When rock-salt zirconium mononitride(110) surface [#225] (slab thickness = 9.7 Å) is calculated with optB88-vdW, the work function is 3.1 eV. Experiment gives ZrN (Fm-3m) a work function of 3.9 eV. When Bi_Ge (site 1 of 2) in SnGe2SiO8 [#35] (site fraction 1/4) is calculated with WC (remark: doubtful: it includes the strain energy of another functional's geometry), the substitution energy is 3.9 eV. When WMoS2Te2 [#8] is calculated with PET-OMAD-S+D3(BJ) (machine-learned potential), the bulk modulus is 89 GPa. When chalcopyrite cadmium germanium diarsenide [#122] is calculated with PBE, the lattice constant a is 6.056 Å, the lattice constant c is 11.50 Å, the density is 5.277 g/cm³, the mean distance to the nearest neighbour is 2.534 Å and the mean distance from Cd to its 4 nearest neighbours is 2.678 Å. As measured, CdGeAs2 (I-42d) has a = 5.943, c = 11.217 Å (tetragonal) and a density of 5.6 g/cm³ (crystalline state). When ScAlN2 [#123] is calculated with PBEsol, the shear modulus (Hill average) is 177.7 GPa, the Young's modulus (Hill average) is 422.6 GPa, the energy of mixing from ScN and AlN in the Fm-3m structure is 190.7 meV/atom, the Poisson's ratio (Hill average) is 0.190, the longitudinal speed of sound in a polycrystal is 10.54 km/s and the transverse speed of sound in a polycrystal is 6.526 km/s. We ran PBEsol on a neutral Ba vacancy in BaCdPF [P4/nmm] (32-atom cell) and found that its calculated widest gap near the Fermi level is 1.249 eV and its calculated gap between filled and empty levels is 0.000 eV. When RuCoGeSi(001) surface [#4] (slab thickness = 4.7 Å) is calculated with LDA (remark: doubtful: it includes the strain energy of another functional's geometry), the surface energy is 2.2 J/m2. We ran r2SCAN on WTiC2(11-20) surface [#166] (slab thickness = 4.6 Å) and found that its density of states within about 0.2 eV of the Fermi level is 0.444 states/eV per atom.